Q: What does r²SCAN+rVV10 give for LiCa2IBr2ClF (space group P-1)?
A: The atomic volume is 30.3 Å³ per atom.

Task: estimate the r2SCAN meta-GGA result for the (001) Ni16Ge14BAs surface (space group Pm) (slab: large).
Answer: adsorption energy of H2O calculated with the r²SCAN functional -0.55 eV, adsorption energy of NH3 calculated with the r²SCAN functional -0.95 eV and r²SCAN relative adsorption energy ΔΔE_ads(H2O − NH3) 0.40 eV

Q: What does r²SCAN+rVV10 give for NaLaSe2 (space group I41/amd)?
A: The calculated density is 4.74 g/cc, the decomposition energy ΔEd (compound minus competing phases) is 6 meV per atom and the atomisation energy per atom is 4.70 eV/atom.

Task: estimate the r2SCAN meta-GGA result for the (213) Zn2BPN4 surface (space group I-4) (remark: may be polar).
Answer: E_surf 2.16 J/m^2

Task: estimate the r2SCAN meta-GGA result for LiTm2PS2 (space group P-3m1) (remark: 4f moments left out).
Answer: magnetization M 0.00 μB/atom

Q: What does r²SCAN+rVV10 give for MoSi2N4 (space group R3m)?
A: The formation energy from the elements is -1.16 eV/atom.

Q: What does DD-RSH-CAM with spin-orbit coupling give for LiTlZnO3 (space group C2221)?
A: The calculated DD-RSH-CAM direct–fundamental gap difference Eg,dir − Eg is 0.00 eV.

Q: What does r²SCAN+rVV10 give for the (0001) surface of LiBiO3 (space group R-3)?
A: The semilocal ionization energy is 7.40 eV and the electron affinity (semilocal DFT) is 5.68 eV.

Q: What does r2SCAN meta-GGA give for Ni15Ir8B6 (space group Fm-3m)?
A: The site magnetic moment (max.) is 1.02 Bohr magnetons, the magnetic polarization J is 0.38 T and the magnitude of the spin polarization at the Fermi level is 59 %.

Q: What does r2SCAN meta-GGA give for Ca4YO4N (space group I4/m)?
A: The modulus of rigidity (G) is 88 GPa and the Young's modulus is 212 GPa.

Task: estimate the r²SCAN+D4 result for Bi3Sb2I2F13 (space group Cc).
Answer: magnetization M 0.00 μB/atom

Q: What does r²SCAN+rVV10 give for ordered Hg0.2Zn0.8Se0.2S0.8 (space group I-4)?
A: The compression modulus is 74 GPa.